Simulation summary

## Ir₃Zn₂Ga [Cmmm]
OFR2 results
remark: doubtful: it includes the strain energy of another functional's geometry
ΔE_f: -0.29 eV atom⁻¹